Computed values

We ran r2SCAN on a-Al<sub>0.5</sub>La<sub>0.5</sub>O<sub>1.29</sub>N<sub>0.14</sub>/4H-SiC (remark: a learned potential made the glass) and found that its insulator mass density ρ is 4.87 g/cm³ and its electronic contribution to the insulator's dielectric constant is 3.64.
When a-Ta<sub>0.8</sub>Hf<sub>0.2</sub>O<sub>2.4</sub>/GaN is calculated with r2SCAN (remark: a learned potential made the glass), the insulator mass density ρ is 7.21 g/cm³ and the electronic contribution to the insulator's dielectric constant is 3.86.